At the r2SCAN + transition-state theory with a kT/h prefactor level, a Si dangling bond (backed by three O) near the interface of SiO2 on Si0.75Ge0.25(110) strained to Si (4.3 Å into the amorphous SiO2 from interface 2, total charge 0, reaction: Si-H + H2O → Si-OH + H2) (remark: one path at one site in one model; may include a change elsewhere in the stack; not checked against measurements) shows a log10 of the forward rate constant (s⁻¹) from the ZPE-corrected barrier at 125 °C of 3.9, a log10 of the forward rate constant (s⁻¹) from the ZPE-corrected barrier at 400 °C of 7.8, a base-10 logarithm of the reverse rate constant (s⁻¹) including zero-point energy at 125 °C of -14.3 and a base-10 logarithm of the reverse rate constant (s⁻¹) including zero-point energy at 400 °C of -3.0.
At the r2SCAN+rVV10 + transition-state theory with a kT/h prefactor level, a regular O atom near the interface of amorphous Al2O3 on SnO(001) (6.0 Å into the amorphous Al2O3 from interface 1, total charge +1, reaction: O-H → H on another O, sought towards the channel's middle) (remark: one path at one site in one model; not checked against measurements) shows a log10 of the forward rate constant (s⁻¹) from the ZPE-corrected barrier at 125 °C of 7.1 and a log10 of the forward rate constant (s⁻¹) from the ZPE-corrected barrier at 400 °C of 9.7.
According to r2SCAN+rVV10 + transition-state theory with a kT/h prefactor, a vacant oxygen site near the boundary between the Al2O3 overlayer and arsenic-terminated In0.5Ga0.5As(001) (5.2 Å into the amorphous Al2O3 from interface 1, the upper As-terminated (001) face of In0.5Ga0.5As against Al2O3, total charge 0, reaction: the O vacancy + H2 → 2 H on its cations) (remark: one path at one site in one model; not checked against measurements) has a log10 of the forward rate constant (s⁻¹) from the ZPE-corrected barrier at 125 °C of 7.6, a log10 of the forward rate constant (s⁻¹) from the ZPE-corrected barrier at 400 °C of 10.0, a base-10 logarithm of the reverse rate constant (s⁻¹) including zero-point energy at 125 °C of -10.0 and a base-10 logarithm of the reverse rate constant (s⁻¹) including zero-point energy at 400 °C of -0.4.
At the LC-ωPBE + transition-state theory with a kT/h prefactor level, an unsaturated bond on a C atom bonded to three Si atoms, close to the interface of SiO2 on the polar faces of 4H-SiC, model 4 (0.7 Å into the 4H-SiC from interface 2, the C face, (000-1), of 4H-SiC against SiO2, total charge 0, reaction: C• + H2 → C-H + H) (remark: one path at one site in one model; the same calculation in HSE06 missed its lab check) shows a log10 of the forward rate constant (s⁻¹) from the ZPE-corrected barrier at 125 °C of 8.2, a log10 of the forward rate constant (s⁻¹) from the ZPE-corrected barrier at 400 °C of 10.3, a base-10 logarithm of the reverse rate constant (s⁻¹) including zero-point energy at 125 °C of 7.4 and a base-10 logarithm of the reverse rate constant (s⁻¹) including zero-point energy at 400 °C of 9.9.
At the HISS + transition-state theory with a kT/h prefactor level, three-coordinated Si defect (2 × Si, 1 × O neighbors) near the interface of Si(001) with HfO2 (0.4 Å into the Si from interface 1, the upper (001) face of Si against HfO2, total charge -1, reaction: Si-H + H in a bond of the channel → bare Si + H2) (remark: one path at one site in one model; the bonds that change differ from those named; the same calculation in HSE06 missed its lab check) shows a log10 of the forward rate constant (s⁻¹) from the ZPE-corrected barrier at 125 °C of -1.6, a log10 of the forward rate constant (s⁻¹) from the ZPE-corrected barrier at 400 °C of 4.6, a base-10 logarithm of the reverse rate constant (s⁻¹) including zero-point energy at 125 °C of 6.1 and a base-10 logarithm of the reverse rate constant (s⁻¹) including zero-point energy at 400 °C of 9.1.
At the r2SCAN + transition-state theory with a kT/h prefactor level, the oxygen vacancy (V_O) close to the interface of ZnO(11-20) with amorphous Al2O3 (5.5 Å into the ZnO from interface 1, total charge 0, reaction: the O vacancy + H2 → 2 H on its cations) (remark: one path at one site in one model; not checked against measurements) shows a log10 of the forward rate constant (s⁻¹) from the ZPE-corrected barrier at 125 °C of 9.0, a log10 of the forward rate constant (s⁻¹) from the ZPE-corrected barrier at 400 °C of 10.8, a base-10 logarithm of the reverse rate constant (s⁻¹) including zero-point energy at 125 °C of -5.2 and a base-10 logarithm of the reverse rate constant (s⁻¹) including zero-point energy at 400 °C of 2.4.
At the LC-ωPBE + transition-state theory with a kT/h prefactor level, Si dangling bond back-bonded to two Si and one O near the interface of the Al2O3/SiO2/Si(001) stack (0.5 Å into the Si from interface 1, the upper (001) face of Si against SiO2, total charge 0, reaction: Si• + H2 → Si-H + H) (remark: one path at one site in one model; the released atom ends up bonded, not free; the same calculation in HSE06 missed its lab check) shows a log10 of the forward rate constant (s⁻¹) from the ZPE-corrected barrier at 125 °C of 4.1, a log10 of the forward rate constant (s⁻¹) from the ZPE-corrected barrier at 400 °C of 7.9, a base-10 logarithm of the reverse rate constant (s⁻¹) including zero-point energy at 125 °C of 6.2 and a base-10 logarithm of the reverse rate constant (s⁻¹) including zero-point energy at 400 °C of 9.2.
At the RPBE + transition-state theory with a kT/h prefactor level, an O vacancy near the interface of SiO2 on the polar faces of Al0.25Ga0.75N (5.9 Å into the amorphous SiO2 from interface 1, the metal face, (0001), of Al0.25Ga0.75N against SiO2, total charge 0, reaction: among the atoms of Si-Si + H2, a step that breaks H-H and forms Si-H and Si-H) (remark: one path at one site in one model; a more direct path may be much lower; may include a change elsewhere in the stack; the reactants have a lower arrangement; not checked against measurements) shows a log10 of the forward rate constant (s⁻¹) from the ZPE-corrected barrier at 125 °C of -7.7 and a log10 of the forward rate constant (s⁻¹) from the ZPE-corrected barrier at 400 °C of 0.9.